First-principles data

Q: What does r²SCAN+rVV10 give for LaGeBr (space group P-3m1)?
A: The magnetic moment is 0.0 μ_B/atom.

Task: estimate the r²SCAN+D4 result for Si2NH7 (space group P21).
Answer: magnetic moment 0.0 μ_B/atom